DFT results

r²SCAN predicts that a (001)-oriented film of PaC₂ (thickness ~9 Å, Ge replacing the outermost C atoms) (remark: doubtful) has a density of states N(E) averaged over approximately EF ± 0.2 eV of 0.510 states/eV per atom.
r²SCAN gives the (001) surface of MnP-type NiSi (Pnma) (11.3 Å film) a density of states N(E) averaged over approximately EF ± 0.2 eV of 0.377 states/eV per atom.
GGA-PBE gives PdNiGe (001) (P4/nmm) (18.9 Å thick) a density of states N(E) averaged over approximately EF ± 0.2 eV of 0.183 states/eV per atom.
GGA-PBEsol predicts that a (0001)-oriented film of Ag (thickness ~7 Å, Co replacing the outermost Ag atoms) has a density of states N(E) averaged over approximately EF ± 0.2 eV of 2.195 states/eV per atom, a degree of spin polarisation around EF of -83.96 % and a maximum site-projected spin moment of 1.872 μB.
GGA-PBE predicts that MnCoAlSi (110) (F4̄3m) (5.9 Å thick) (remark: doubtful) has a density of states N(E) averaged over approximately EF ± 0.2 eV of 1.390 states/eV per atom.
GGA-PBEsol gives MnVC₂ (112̄0) (P6̄m2) (5.4 Å thick) (remark: doubtful) a density of states N(E) averaged over approximately EF ± 0.2 eV of 0.887 states/eV per atom.
LDA predicts that TaTiSi₂ (Cmmm) has a density of states N(E) averaged over approximately EF ± 0.2 eV of 0.514 states/eV per atom.
GGA-PBEsol gives rock-salt GeC (001) (Fm3̄m) (10.9 Å thick) (remark: doubtful) a density of states N(E) averaged over approximately EF ± 0.2 eV of 0.332 states/eV per atom.
GGA-PBE predicts that the (100) surface of HfTiGe2Si2 (C2) (4.4 Å film) has a density of states N(E) averaged over approximately EF ± 0.2 eV of 0.700 states/eV per atom.
GGA-PBEsol gives In3Sr (P63/mmc) (remark: doubtful) a density of states N(E) averaged over approximately EF ± 0.2 eV of 0.482 states/eV per atom.
GGA-PBEsol predicts that TiW₂ (0001) (P3̄m1) (13.7 Å thick) has a density of states N(E) averaged over approximately EF ± 0.2 eV of 0.984 states/eV per atom.
GGA-PBE gives ordered PtGe₀.₅Si₀.₅ (010) (P2₁/m) (3.7 Å thick) a density of states N(E) averaged over approximately EF ± 0.2 eV of 0.566 states/eV per atom.